Q: What does r2SCAN give for Cs2(O2)F6 [P1]?
A: The mean Bader basin volume (Cs) is 36.0 Å³, the mean Bader basin volume (O) is 10.3 Å³ and the mean Bader basin volume (F) is 16.1 Å³.